{"compound": "amorphous In-Ga-Zn oxide (In:Ga:Zn = 2:1:1)", "system": "O atom (bonded to 3 In and 1 Ga at 1.88 to 2.45 Å), defect-free, quenched sample 3", "method": "LAK on r2SCAN geometries", "remark": "such values missed their lab check; a learned potential made the glass", "nuclear quadrupole coupling constant C_Q of ¹⁷O [MHz]": 2.55}
{"compound": "low-density amorphous InGaZnO₄ (4.75 g/cm³)", "system": "O atom (bonded to 1 In and 2 Ga at 1.84 to 2.18 Å), no defects, quench #3", "method": "r2SCAN with semicore states", "remark": "such values missed their lab check; a learned potential made the glass", "nuclear quadrupole coupling constant C_Q of ¹⁷O [MHz]": 5.79}
{"compound": "amorphous InGaZnO_x (In/Ga/Zn molar ratio 3/1/2)", "system": "O atom (bonded to 2 In, 1 Ga and 1 Zn; to 2 In and 1 Ga without the defect; 3.46 Å from the defect) at an O vacancy (charge 0; the missing O was bonded to 1 In, 2 Ga and 1 Zn; nearest metals In at 1.7 Å, Ga at 2.0 Å, Zn at 2.1 Å, Ga at 2.2 Å and In at 3.7 Å)", "method": "LAK on r2SCAN geometries", "remark": "such values missed their lab check; a learned potential made the glass; it may ionize in a larger cell", "nuclear quadrupole coupling constant C_Q of ¹⁷O [MHz]": 4.57}
{"compound": "amorphous InGaZnO_x (In/Ga/Zn molar ratio 4/2/3)", "system": "O atom (bonded to 3 In and 1 Zn; 3.88 Å from the defect) at interstitial H (charge -1; as H on metal; nearest metals In at 1.8 Å, Zn at 2.3 Å, In at 2.8 Å, Zn at 3.0 Å and Zn at 3.1 Å)", "method": "LAK on r2SCAN geometries", "remark": "such values missed their lab check; a learned potential made the glass; usually not the lowest form at this charge", "nuclear quadrupole coupling constant C_Q of ¹⁷O [MHz]": -1.83}
{"compound": "amorphous InGaZnO_x (In/Ga/Zn molar ratio 4/1/1)", "system": "O atom (bonded to 2 In and 2 Zn; to 2 In and 1 Zn without the defect; 3.87 Å from the defect) at interstitial H (charge -1; as a hydroxyl; nearest metals Ga at 2.5 Å, Zn at 2.7 Å, In at 2.7 Å, Zn at 3.1 Å and In at 3.2 Å)", "method": "DFT-r2SCAN", "remark": "such values missed their lab check; a learned potential made the glass; it may ionize in a larger cell; metals trap two of the electrons, and in HSE06 such forms are almost never as stable as charge +1", "nuclear quadrupole coupling constant C_Q of ¹⁷O [MHz]": 2.66, "asymmetry η_Q of the quadrupole coupling tensor": 0.50}
{"compound": "amorphous InGaZnO_x (In/Ga/Zn molar ratio 2/1/2)", "system": "O atom (bonded to 3 In and 1 Zn at 2.00 to 2.39 Å), no defects, quench #4", "method": "HSE06 on r2SCAN geometries", "remark": "such values missed their lab check; a learned potential made the glass", "nuclear quadrupole coupling constant C_Q of ¹⁷O [MHz]": 2.20}
{"compound": "amorphous In-Zn oxide (In:Zn = 1:2)", "system": "O atom (bonded to 2 In and 2 Zn; 3.51 Å from the defect) at an O vacancy holding one H (charge +1; as H on metal; the missing O was bonded to 2 In and 2 Zn; nearest metals Zn at 2.0 Å, Zn at 2.1 Å, In at 2.1 Å, In at 2.4 Å and Zn at 3.4 Å)", "method": "DFT-r2SCAN", "remark": "such values missed their lab check; a learned potential made the glass", "nuclear quadrupole coupling constant C_Q of ¹⁷O [MHz]": 2.10, "asymmetry η_Q of the quadrupole coupling tensor": 0.47}
{"compound": "amorphous InGaO_x (In/Ga = 1/5)", "system": "O atom (bonded to 3 Ga at 1.80 to 1.94 Å), no defects, quench #1", "method": "HSE06 on r2SCAN geometries", "remark": "such values missed their lab check; a learned potential made the glass", "nuclear quadrupole coupling constant C_Q of ¹⁷O [MHz]": 4.18}